Calculated properties

Crystal	Space group	Case	experiment	Method	Remark	Surface energy [J/m2]
SrF2	P4/nmm	(201) surface	SrF2 (fluorite, Fm-3m): surface energy = 0.26 J/m² (controlled cleavage)	r2SCAN meta-GGA	-	0.6
CsSrI3	Pnma	(001) surface	-	r2SCAN meta-GGA	-	0.1
SrCaMnGeO6	Pc	(111) surface	-	r2SCAN meta-GGA	-	1.3
Sc12Ni5In	Immm	(110) surface, no spin	-	r2SCAN meta-GGA	-	1.4
LiV3Se4	P-43m	(310) slab	-	r2SCAN meta-GGA	perhaps lowered by a distortion	0.6
ScNiSi2	Cmcm	(110) slab, no spin	-	r2SCAN meta-GGA	-	1.6
Ti2RuCu2	I4/mmm	(110) slab	-	DFT-LDA	-	2.2
K2Cu3Ni2F15	R-3m	(01-12) slab	-	r2SCAN+U	may be polar	0.7
spinel magnesium orthogermanate	-	(310) slab	-	r2SCAN meta-GGA	-	2.0
LiClO4 (lithium perchlorate)	Pnma	(011) slab	-	r2SCAN meta-GGA	-	0.2
Mn2Co4Si	R-3m	(10-17) slab	-	r2SCAN meta-GGA	-	2.0
Ca4Y2Mn3Al9	P-3m1	(01-11) surface	-	r2SCAN meta-GGA	-	1.2
MgMn2Zn	Fm-3m	(311) slab	-	r2SCAN meta-GGA	-	1.3
ScPdAuGa	F-43m	(211) slab	-	r2SCAN meta-GGA	-	1.3
MgFe4P2	Pnnm	(121) slab	-	r2SCAN meta-GGA	-	1.6
hcp iron	-	(10-13) slab	Fe (Im-3m): mean surface energy = 1.95 J/m²	r2SCAN meta-GGA	perhaps lowered by a distortion	1.7
KSrRhNbO6	Fddd	(110) slab	-	DFT (PBEsol)	-	1.0
MgAl2Se4	Pm	(101) surface	-	r2SCAN+rVV10	perhaps lowered by a distortion	0.5
U2Ir3Zn	P63/mmc	(11-20) slab	-	r2SCAN meta-GGA	-	1.9
TeO2 (tellurium dioxide)	I-42d	(310) slab	-	r2SCAN+D4	-	0.4
Ce2H4Se	R-3m	(10-10) slab	-	r2SCAN meta-GGA	-	0.8
Y6Ni2Ag	Immm	(100) slab, no spin	-	r2SCAN meta-GGA	perhaps lowered by a distortion	1.1
Nb2V4InSn	Pmmn	(011) slab	-	r2SCAN meta-GGA	-	1.6
AgGaS2 (silver gallium sulfide)	I4/mcm	(211) slab	-	r2SCAN meta-GGA	perhaps lowered by a distortion	0.2
Co3Si5	C2/m	(010) surface, no spin	-	r2SCAN meta-GGA	-	1.7
Ti5Cr2C7	P-1	(12-1) slab	-	r2SCAN meta-GGA	-	1.6
CuScZrS4	Imma	(011) slab	-	r2SCAN meta-GGA	-	0.7
GaTi4SbO12	P21212	(121) slab	-	r2SCAN meta-GGA	may be polar	1.4
K3BI6	C2/m	(001) slab	-	r2SCAN meta-GGA	-	0.0
Cs3TlSc2Te6	C2/c	(130) slab	-	r2SCAN meta-GGA	-	0.1
Ti6Sn2O	I4/mmm	(110) slab	-	r2SCAN meta-GGA	-	1.5
GeO2	P21/c	(10-1) surface	-	r2SCAN meta-GGA	-	1.5